crystal, space group, system, method, remark, result
Sc2TiGa, P4/mmm, at the lattice parameters of Sc2HfGa, r²SCAN, -, mean distance to the closest neighbouring atom 3.004 angstrom; mean distance d_avg of the 12 nearest atoms from the Ti site 3.159 angstrom
Pt7Pd, Fm-3m, -, GGA-PBEsol, without LO-TO splitting, highest Γ-point phonon frequency 216 cm^-1
NaInW2O8, P-3m1, -, GGA-PBEsol, doubtful, effective mass of electrons 1.10 m0
Ni5Pd, R32, -, HSE, -, E_f -0.15 eV per atom
Y5InN6, P2/m, -, r²SCAN, -, average volume per atom 14.3 Å3/atom
TlHBr2, I4/mcm, -, GGA-PBEsol, -, effective mass of electrons 0.27 m0
Sc3Al3P2O6, C2/m, -, r²SCAN, -, direction-averaged hole mass mh (harmonic mean) 0.569 m0; highest Γ-point phonon frequency of the simulation cell 645.7 cm^-1
KRbMg3GeP4, P2, -, HSE, without LO-TO splitting, highest Γ-point phonon frequency 380 cm^-1